formula & case & functional & remark & isotropic N-14 hyperfine coupling constant of the atom with the largest spin density, charge state +2 [MHz] \\
\hline
an O vacancy with added N near the interface of amorphous Al2O3 on amorphous InGaZnO4 & 0.7 Å into the amorphous InGaZnO4 from interface 2 & hybrid DFT (HSE06) & one site in one model; this method missed its lab check & 42.6 \\